Compound & Symmetry & System & Functional & Remark & Result \\
\hline
CrMnNi4 & Amm2 & - & r2SCAN meta-GGA & doubtful: it includes the strain energy of another functional's geometry & energy of mixing ΔE$_{mix}$ (reference states: CrNi$_{5}$ and CrMn$_{5}$, both in space group Amm2) -109.3 meV/atom \\
NaMgCuF$_{6}$ (sodium magnesium copper fluoride) & P312 & - & HISS & - & theoretical max. energy gap near E$_{F}$ 5.378 eV; theoretical energy separation between the highest filled and lowest empty states 5.008 eV; largest local spin magnetic moment μ$_{spin}$ 1.349 Bohr magnetons \\
Sr$_{2}$MnGe$_{2}$OS$_{6}$ & P$\bar{4}$2$_{1}$m & point defect Cl$_\text{O}$, substitution level 1/4 & DFT (PBEsol) & not the ground state & substitutional energy 3.14 eV \\
CsCl2 & I4/mmm & Ba substituting for Cs, 1 in 10 & r2SCAN meta-GGA & - & net spin magnetisation per cell 1 Bohr magnetons; largest local spin magnetic moment μ$_{spin}$ 0.447 Bohr magnetons \\
(110)-oriented USeTe surface & Pnma & thickness t = 7.3 Å & DFT (PBEsol) & - & work function Φ 4.34 eV \\
Cu6ZnGa & P-6m2 & neutral H interstitial, 24-atom cell & r2SCAN meta-GGA & - & density of states within about 0.4 eV of the Fermi energy 0.273 states/eV per atom \\
CaMg3Zn & P21/m & (010) surface, 4.3 Å film & BEEF-vdW & doubtful: it includes the strain energy of another functional's geometry & γ$_{surf}$ 0.73 J m-2 \\
HgGe2S2 & R-3m & (11-20) surface, 3.6 Å film & r2SCAN meta-GGA & - & valence band maximum below the vacuum level 5.30 eV \\
(0001)-oriented intermetallic VAu$_{3}$ surface & P6$_{3}$/mmc & thickness t = 6.9 Å & DFT (PBEsol) & not the ground state & total magnetic moment per atom 0.76 μB/atom \\
Cs$_{2}$AgAuCl$_{4}$F$_{2}$ & Fmmm & - & r2SCAN meta-GGA & doubtful: the cell and its end members may not have kept one structure & energy of mixing ΔE$_{mix}$ (reference states: Cs$_{2}$AgAuF$_{6}$ and Cs$_{2}$AgAuCl$_{6}$, both in space group I4/mmm) 27.22 meV/atom \\
La$_{2}$Co$_{3}$CuAs$_{4}$ (lanthanum cobalt copper arsenide) & P$\bar{4}$m2 & point defect Al$_\text{As}$ (site 2 of 3), 25% Al doping & HSE06 hybrid DFT & - & density of states within about 0.4 eV of the Fermi energy 0.269 states/eV per atom; spin polarization around the Fermi energy -37.62 %; net spin magnetisation per cell 5.63 Bohr magnetons; largest local spin magnetic moment μ$_{spin}$ 1.995 Bohr magnetons \\
(110)-oriented intermetallic V$_{8}$Mo$_{4}$Cr surface & C2/m & thickness t = 7.6 Å & HSE03 & - & work function Φ 3.87 eV \\